HISS gives Cs2PdF3Cl (space group Amm2, #38) a V/N of 27 Å³/atom.

PBEsol predicts that In2Al2N3Sb (space group Pmm2) has a V/N of 17 Å³/atom.

r2SCAN gives Hf2Nb2CN3 (space group Cmmm, #65) a V/N of 11 Å³/atom.

HSE06 gives MgY2Rh2 (space group Immm) a density of states within about 0.2 eV of the Fermi energy of 0.412 states/eV per atom.

PET-OMAD-S (machine-learned potential) predicts that IrCuZn4Si2 (space group P-6m2) (remark: without LO-TO splitting) has a highest Γ-point phonon frequency of 400 cm⁻¹.

HSE06 gives Na2Li2CaP2 (space group R-3m, #166) a calculated band-gap energy of 1.9 eV.

TM gives Zr3TiN (space group Pm-3m, #221) a calculated band-gap energy of 0.0 eV.

RPA@r2SCAN predicts that Ta3Mo2 (space group R-3m) has a ΔH_f of -0.2 eV atom⁻¹.

r2SCAN gives CuAl2AsTe2 (space group I-4m2, #119) a calculated E_g^dir of 1.189 eV.

MACE-MPA-0 (machine-learned potential) predicts that ScInN2 (space group C2/m, #12) (remark: without LO-TO splitting) has a highest Γ-point phonon frequency of 541 cm⁻¹.

r2SCAN gives Cu2CdSnSSe3 (space group Cm) (+3% uniaxial strain along [010]) a longest Cu–neighbour distance in the first coordination sphere of 2.479 Å and an average strain perpendicular to the loading direction of -0.975 %.

rVV10 gives SnMgSe2 (space group P63mc) a V/N of 29 Å³/atom.

PET-MAD-S 1.6+D3(BJ) (machine-learned potential) predicts that CaZnP (space group C2/m) has a wavenumber of the lowest-lying optical phonon at the Brillouin zone centre (negative if imaginary) of 110.5 cm⁻¹.

MS1 gives Ag2HgGeTe4 (space group I-4, #82) a V/N of 32 Å³/atom.

MS-B86bl predicts that Sn2InN (space group R3m, #160) has a ΔH_f of 0.3 eV atom⁻¹.

HSE06 predicts that Ge2Si (space group I41/amd, #141) has a calculated E_g^dir of 1.083 eV.